According to hybrid DFT (HSE06), the CaSr8 (001) surface [I4/mmm] (11.8-Å-thick slab) has a work function of 2.6 eV.
At the DFT (LDA) level, the As4PSn5 (110) surface [I4/mmm] (11.3-Å-thick slab) shows a work function of 4.8 eV.
At the TM level, Mn substituting for Ir in Y2Ir3Zn [R-3m] (1 in 12) shows a density of states within about 0.4 eV of the Fermi level of 0.727 states/eV per atom, a spin polarisation near the Fermi level of -5.15 %, a net spin moment of the cell of 3.414 μB and a largest spin moment on one atom of 3.197 μB.
At the PBE0-1/3 level, Cr2Ga2S3Se3 [Cm] (remark: doubtful: it includes the strain energy of another functional's geometry) shows an energy of mixing from CrGaSe3 and CrGaS3 in the Cmc21 structure of 11.11 meV/atom.
According to r2SCAN+D3(BJ), a sheet of Hf2S3Se [Pm] (1 layer) has an electron affinity of 5.0 eV.
According to DFT (r2SCAN), CdCsLiSe2 [I-4m2] has a bulk modulus of 24 GPa.
At the HLE16 level, a substitutional Ba impurity at the Sr site (BaSr) in double perovskite AlNbO6Sr2 (1-in-8 replacement) shows a theoretical widest gap near the Fermi level of 3.063 eV and a theoretical gap between filled and empty levels of 3.063 eV.
According to mBEEF, a substitutional W impurity at the Cr site (W_Cr) in CrMo2O6V [R3] (1-in-4 replacement) (remark: doubtful: the moment doesn't fit the electron count, so bands are partly filled on this k-mesh) has a net spin moment of the cell of 3.492 μB and a largest spin moment on one atom of 2.205 μB.